monoclinic zirconia (space group P21/c), complex of lanthanum at the zirconium position and titanium at the zirconium position, charge -2, spin 1/2, about C1 symmetry, nucleus: O with 1 Ti at 2.02 Å and 2 Zr at 2.02 to 2.14 Å, 2.02 Å from the atom with the most spin by r²SCAN on HSE06 geometries -> oxygen-17 quadrupole coupling constant (QCC) -0.49 MHz, ∫(ρ↑ − ρ↓) dV over the atom's Voronoi cell 0.007 electrons
alpha-Al2O3 (space group R-3c), Hf on Al's site next to interstitial O, charge +2, spin 1/2, about C1 symmetry, nucleus: O with 1 O at 1.35 Å, 1 Al at 1.78 Å and 1 Hf at 2.45 Å, part of the defect and with the most spin by PBEsol on HSE06 geometries (remark: the sign means little, as η is near 1) -> oxygen-17 quadrupole coupling constant (QCC) -14.5 MHz
polar orthorhombic hafnium oxide (space group Pca21), scandium at the hafnium position, charge 0, spin 1/2, about C1 symmetry, nucleus: O with 3 Hf at 2.03 to 2.21 Å, 2.59 Å from the atom with the most spin by r²SCAN on HSE06 geometries (remark: a lower, rearranged state exists; the electron may be partly the host's own) -> oxygen-17 quadrupole coupling constant (QCC) 1.98 MHz, ∫(ρ↑ − ρ↓) dV over the atom's Voronoi cell 0.101 electrons
β-Ga2O3 (space group C2/m), Fe on Ga's site next to Li on Ga's site, charge +1, spin 3, on the Ga site with 4 O at a mean 1.84 Å and the Ga site with 6 O at a mean 2.00 Å, about C1 symmetry, nucleus: O with 2 Ga at 1.89 to 2.01 Å and 1 Li at 1.92 Å, 3.54 Å from the atom with the most spin by r²SCAN on HSE06 geometries -> oxygen-17 quadrupole coupling constant (QCC) -10.6 MHz, ∫(ρ↑ − ρ↓) dV over the atom's Voronoi cell 0.738 electrons